Computed values

Q: What does TASK on r²SCAN+rVV10 geometries give for V-doped 2H-WSe2 (P63/mmc) with 2% of W sites substituted (3.2×10²⁰ cm⁻³) (bulk layered material, ordered neutral dopants, lattice constants fixed at pristine r2SCAN+rVV10 values, SOC neglected) (remark: the same calculation in HSE06 missed its lab check; the sampled k-points may miss some valleys)?
A: The hole optical effective mass (undoped host, same hole concentration, jellium background) is 0.820 m0 and the unscreened plasma energy of the pristine host with as many holes and a uniform compensating background charge is 0.736 eV.

Q: What does TASK on r²SCAN geometries give for the 3C polytype of SiC (F-43m) with boron substituting for 6.25% of the carbon at a dopant density of 3.0×10²¹ cm⁻³ (periodic charge-neutral doping, pristine r2SCAN lattice constants, SOC not included) (remark: the same calculation in HSE06 missed its lab check)?
A: The rigid-band optical mass of the undoped host at the same hole density is 0.698 m0 and the unscreened plasma energy of the undoped host in the rigid-band approximation at the same hole concentration is 2.44 eV.